crystal; symmetry; method; remark; result
HgSnS2; R3m, No. 160; DFT-LDA; -; hole mass (harmonic mean over directions) 0.618 m_e
InScCu2S3Te; P1, No. 1; DFT (PBEsol); -; "hole mass (harmonic mean over directions) 0.323 m_e; shear modulus (Hill average) 20.20 GPa; Young's modulus (Hill average) 53.99 GPa; highest zone-centre vibration of the computed cell 361.4 cm⁻¹; Poisson's ratio (Hill average) 0.337; longitudinal speed of sound in a polycrystal 4.088 km/s"
In2BiKI5Cl; P1, No. 1; DFT-LDA; doubtful: it relaxed to a cell whose proportions differ from the given one's by over 8%; hole mass (harmonic mean over directions) 1.220 m_e
As2OSe2; C2/m, No. 12; AK13; -; hole mass (harmonic mean over directions) 0.767 m_e
BiHgCsBr3Cl3; P1, No. 1; SOGGA; doubtful; hole mass (harmonic mean over directions) 8.989 m_e
AuCs5O2Te; P4/mmm, No. 123; optB88-vdW; doubtful; hole mass (harmonic mean over directions) 1.801 m_e
AlCa2AsO6; Fm-3m, No. 225; LDA (VWN); doubtful; hole mass (harmonic mean over directions) 0.912 m_e
Ca3SeTe2; Immm, No. 71; r2SCAN meta-GGA; -; hole mass (harmonic mean over directions) 0.378 m_e
CdMg4Te5; R3m, No. 160; PBEsol+D4; -; hole mass (harmonic mean over directions) 0.363 m_e
HgNaPS4; I-4, No. 82; mTASK; doubtful; hole mass (harmonic mean over directions) 1.946 m_e
Rb2NaLi3H6; C2; WC; -; hole mass (harmonic mean over directions) 0.603 m_e
Al2MgSe4; P-42m, No. 111; DFT (PBEsol); doubtful; hole mass (harmonic mean over directions) 0.847 m_e
Al2InNP2; Imm2, No. 44; AM05; doubtful; hole mass (harmonic mean over directions) 0.271 m_e
In2Na2S3Se; C2, No. 5; rev-vdW-DF2; -; hole mass (harmonic mean over directions) 0.615 m_e
Rb2Mg2AsSb; P4mm; r2SCAN meta-GGA; -; hole mass (harmonic mean over directions) 0.563 m_e
AlInSe2; P-1, No. 2; HSE06 hybrid DFT; -; hole mass (harmonic mean over directions) 0.380 m_e
CdK2Rb2P2; R-3m, No. 166; DFT (PBEsol); -; "hole mass (harmonic mean over directions) 1.897 m_e; shear modulus (Hill average) 7.88 GPa; Young's modulus (Hill average) 20.35 GPa; elastic constant C11 28.56 GPa; elastic constant C12 11.19 GPa"
ZnBeTe2; I-42d, No. 122; DFT (PBEsol); -; "hole mass (harmonic mean over directions) 0.255 m_e; shear modulus (Hill average) 31.45 GPa; Young's modulus (Hill average) 79.28 GPa; elastic constant C11 84.91 GPa; elastic constant C12 41.04 GPa; elastic constant C13 40.61 GPa"
WCaSr2O6; C2/m, No. 12; r2SCAN meta-GGA; -; "hole mass (harmonic mean over directions) 3.107 m_e; highest zone-centre vibration of the computed cell 828.1 cm⁻¹"
Zn4Mg2S2Te3Se; C2, No. 5; MGGAC; -; hole mass (harmonic mean over directions) 0.445 m_e
Ga2TeSe; R3m, No. 160; mBEEF; -; hole mass (harmonic mean over directions) 0.301 m_e
MgGaScSe2Te2; C2; r2SCAN meta-GGA; -; hole mass (harmonic mean over directions) 0.831 m_e
AlGa3BAs5; Imm2, No. 44; DFT (PBEsol); -; "hole mass (harmonic mean over directions) 0.130 m_e; shear modulus (Hill average) 47.92 GPa; Young's modulus (Hill average) 119.5 GPa; Poisson's ratio (Hill average) 0.247; Vickers hardness (empirical estimate) 7.236 GPa"
TlNaSe2; R-3m, No. 166; revTPSS; doubtful: the gap is so narrow that the bands may be inverted; hole mass (harmonic mean over directions) 0.919 m_e
bismuth niobate; P2/c, No. 13; mBJ; -; hole mass (harmonic mean over directions) 0.908 m_e
BaSiTeO6; P-6c2, No. 188; vdW-DF2; doubtful; hole mass (harmonic mean over directions) 2.248 m_e
KCsS2; Imm2, No. 44; r2SCAN meta-GGA; doubtful: two programs disagree under PBEsol; hole mass (harmonic mean over directions) 2.476 m_e
BeSr3N2O; P4/mmm, No. 123; mTASK; -; hole mass (harmonic mean over directions) 0.793 m_e
PtK2P2; Cmcm, No. 63; SCAN; doubtful; hole mass (harmonic mean over directions) 0.407 m_e
Na2TlBiBr6; R3; r2SCAN+D4; -; hole mass (harmonic mean over directions) 0.952 m_e
Cu2MgSiSe4; I-42m, No. 121; BEEF-vdW; -; hole mass (harmonic mean over directions) 0.354 m_e
AlGa4InP6; P3m1, No. 156; DFT-LDA; -; hole mass (harmonic mean over directions) 0.314 m_e